First-principles data

1. PdAlO2 [No. 166]: DFT (PBEsol) elastic constant C33 651.5 GPa, elastic constant C44 53.40 GPa, Poisson's ratio (Hill average) 0.290, longitudinal speed of sound in a polycrystal 7.115 km/s, transverse speed of sound in a polycrystal 3.869 km/s, elastic Debye temperature 590.5 K
2. Nb3Ru4Al [No. 139]: DFT (PBEsol) elastic constant C33 327.6 GPa, elastic constant C44 112.6 GPa, Poisson's ratio (Hill average) 0.333, longitudinal speed of sound in a polycrystal 6.165 km/s, transverse speed of sound in a polycrystal 3.083 km/s, elastic Debye temperature 418.6 K
3. HfRuCuSi2 [No. 119]: DFT (PBEsol) elastic constant C33 298.0 GPa, elastic constant C44 71.74 GPa, Poisson's ratio (Hill average) 0.336, longitudinal speed of sound in a polycrystal 5.545 km/s, transverse speed of sound in a polycrystal 2.756 km/s, elastic Debye temperature 378.9 K
4. LaTiCu2Ga [No. 119]: DFT (PBEsol) elastic constant C33 116.5 GPa, elastic constant C44 38.12 GPa, Drude plasma energy (mean over directions) 2.125 eV, Drude plasma energy (in the basal plane) 2.157 eV, resistivity times mean free path, ρλ (mean over directions) 24.82 10⁻¹⁶ Ω m², resistivity times mean free path, ρλ (in the basal plane) 23.70 10⁻¹⁶ Ω m²
5. ZnAl2SnN4 [No. 121]: BEEF-vdW elastic constant C33 233.3 GPa, elastic constant C44 126.3 GPa, Poisson's ratio (Hill average) 0.264, longitudinal speed of sound in a polycrystal 7.474 km/s, transverse speed of sound in a polycrystal 4.234 km/s, elastic Debye temperature 608.0 K
6. Mg2ZrCu4Ge [No. 123]: DFT (PBEsol) elastic constant C33 147.7 GPa, elastic constant C44 65.18 GPa, Poisson's ratio (Hill average) 0.286, longitudinal speed of sound in a polycrystal 5.066 km/s, transverse speed of sound in a polycrystal 2.775 km/s, elastic Debye temperature 373.0 K
7. Ti4AsInN2 [No. 187]: DFT (PBEsol) elastic constant C33 302.7 GPa, elastic constant C44 120.9 GPa, Poisson's ratio (Hill average) 0.237, longitudinal speed of sound in a polycrystal 6.905 km/s, transverse speed of sound in a polycrystal 4.054 km/s, elastic Debye temperature 564.5 K
8. PbMgC2O6 [No. 148]: BLYP elastic constant C33 81.03 GPa, elastic constant C44 27.61 GPa, Poisson's ratio (Hill average) 0.313, longitudinal speed of sound in a polycrystal 5.116 km/s, transverse speed of sound in a polycrystal 2.669 km/s, elastic Debye temperature 382.5 K
9. Y2Ag2Te [No. 187]: r2SCAN meta-GGA elastic constant C33 71.67 GPa, elastic constant C44 3.80 GPa, Poisson's ratio (Hill average) 0.440, longitudinal speed of sound in a polycrystal 3.405 km/s, transverse speed of sound in a polycrystal 1.113 km/s, elastic Debye temperature 126.5 K
10. NaSrRhF6 [No. 149]: DFT (PBEsol) elastic constant C33 67.75 GPa, elastic constant C44 35.10 GPa, Poisson's ratio (Hill average) 0.338, longitudinal speed of sound in a polycrystal 4.619 km/s, transverse speed of sound in a polycrystal 2.283 km/s, elastic Debye temperature 309.0 K
11. Ti5S2Se6Te2 [P3m1]: r2SCAN+rVV10 elastic constant C33 38.73 GPa, elastic constant C44 12.27 GPa, Poisson's ratio (Hill average) 0.230
12. In2CO [No. 122]: DFT (PBEsol) elastic constant C33 166.3 GPa, elastic constant C44 62.72 GPa, Poisson's ratio (Hill average) 0.341
13. ordered Sn0.2Ge0.8Se0.8Te0.2 [No. 160]: DFT (PBEsol) elastic constant C33 56.31 GPa, elastic constant C44 35.22 GPa, Poisson's ratio (Hill average) 0.238, longitudinal speed of sound in a polycrystal 3.793 km/s, transverse speed of sound in a polycrystal 2.223 km/s, elastic Debye temperature 255.8 K
14. Ru2CoAl3 [No. 123]: DFT (PBEsol) elastic constant C33 340.2 GPa, elastic constant C44 131.7 GPa, Poisson's ratio (Hill average) 0.269, longitudinal speed of sound in a polycrystal 6.928 km/s, transverse speed of sound in a polycrystal 3.896 km/s, elastic Debye temperature 554.5 K
15. ZrNbAl [No. 194]: HSEsol elastic constant C33 323.3 GPa, elastic constant C44 65.25 GPa, Poisson's ratio (Hill average) 0.271, longitudinal speed of sound in a polycrystal 6.237 km/s, transverse speed of sound in a polycrystal 3.498 km/s, elastic Debye temperature 440.4 K
16. Hf4SiC2As [No. 187]: DFT (PBEsol) elastic constant C33 317.1 GPa, elastic constant C44 146.9 GPa, Poisson's ratio (Hill average) 0.233, longitudinal speed of sound in a polycrystal 5.359 km/s, transverse speed of sound in a polycrystal 3.160 km/s, elastic Debye temperature 420.0 K
17. ordered In0.5Ga0.5S0.75Te0.25 [No. 156]: DFT-LDA elastic constant C33 40.07 GPa, elastic constant C44 9.63 GPa, Poisson's ratio (Hill average) 0.269
18. K2CuIrH6 [P-3m1]: DFT (PBEsol) elastic constant C33 167.5 GPa, elastic constant C44 2.98 GPa, Poisson's ratio (Hill average) 0.296
19. BaAl2GaSi [No. 107]: DFT (PBEsol) elastic constant C33 76.86 GPa, elastic constant C44 51.47 GPa, highest zone-centre vibration of the computed cell 309.5 cm⁻¹, Poisson's ratio (Hill average) 0.269, longitudinal speed of sound in a polycrystal 4.818 km/s, transverse speed of sound in a polycrystal 2.709 km/s
20. Ti3Mo3Sb2 [R32]: DFT (PBEsol) elastic constant C33 297.5 GPa, elastic constant C44 102.4 GPa, Poisson's ratio (Hill average) 0.290, longitudinal speed of sound in a polycrystal 6.009 km/s, transverse speed of sound in a polycrystal 3.265 km/s, elastic Debye temperature 427.8 K
21. Mg2IrPtCu4 [No. 139]: DFT (PBEsol) elastic constant C33 211.2 GPa, elastic constant C44 103.6 GPa, Poisson's ratio (Hill average) 0.307, longitudinal speed of sound in a polycrystal 4.799 km/s, transverse speed of sound in a polycrystal 2.531 km/s, elastic Debye temperature 355.8 K
22. Ni2AuIn2 [No. 156]: DFT (PBEsol) elastic constant C33 261.1 GPa, elastic constant C44 36.08 GPa, Drude plasma energy (mean over directions) 5.640 eV, Drude plasma energy (in the basal plane) 6.252 eV, Drude plasma energy (along c) 4.154 eV, resistivity times mean free path, ρλ (mean over directions) 10.17 10⁻¹⁶ Ω m²
23. Ba2HgTe2F2 [P-4m2]: PBE0 elastic constant C33 45.90 GPa, elastic constant C44 23.67 GPa, Poisson's ratio (Hill average) 0.290, longitudinal speed of sound in a polycrystal 3.236 km/s, transverse speed of sound in a polycrystal 1.758 km/s, elastic Debye temperature 191.2 K
24. CaPd2Ga3 [No. 191]: DFT (PBEsol) elastic constant C33 218.7 GPa, elastic constant C44 46.80 GPa, Poisson's ratio (Hill average) 0.302, longitudinal speed of sound in a polycrystal 4.757 km/s, transverse speed of sound in a polycrystal 2.533 km/s, elastic Debye temperature 325.0 K